## orthorhombic LuNi (Pnma)
r2SCAN results
mean absorption cross section per unit volume of a small sphere in water at wavelengths from 700 to 1350 nm: 4.8 μm² per μm³
mean absorption cross section per unit volume of a small sphere in water at wavelengths from 400 to 700 nm: 16.9 μm² per μm³

## monoclinic ZrTi2S6 (C2/m)
r2SCAN results
V/N: 21 Å3/atom